Simulation summary

When O13 V6 (P$\bar{1}$, triclinic) is calculated with HSE06, the theoretical VBM–CBM gap is 1.95 eV. In experiments on O13 V6 (phase not stated), the band gap is 0.12 eV (100 K, insulating phase, approximate, angle-integrated photoemission gap, soft X-ray photoemission).
When SmEuIr4 (F-43m) is calculated with r²SCAN, the average volume per atom is 18.3 Å^3/atom.